DFT results

We ran r2SCAN meta-GGA on CaGeSi (R3m, no. 160) and found that its ΔE_f is -0.48 eV atom⁻¹.
We ran r²SCAN+rVV10 on Au2Ba3P4 (C2/m, no. 12) and found that its distance between nearest phosphorus atoms is 2.29 angstrom, its shortest Au–P distance is 2.46 angstrom and its shortest Ba–P distance is 3.22 angstrom.
We ran r²SCAN+U+rVV10 on CrSbO2F6 (P-1, no. 2) and found that its electron effective mass m_n* (density of states) is 22 m0, its effective density of states at the conduction band edge at 300 K is 2.6e+21 cm⁻³, its energy distance to the next-lowest conduction band with the same spin orientation is 0.00 eV, its m_h* (DOS) is 22 m0, its effective density of states in the valence band at 300 K is 2.6e+21 cm⁻³ and its energy separation to the next valence band of the same spin is 0.04 eV.
When MoRhPt (Imm2) is calculated with r2SCAN meta-GGA, the average Bader charge of Mo is 0.98 e, the average Bader charge of Rh is -0.32 e and the average Bader charge of Pt is -0.67 e.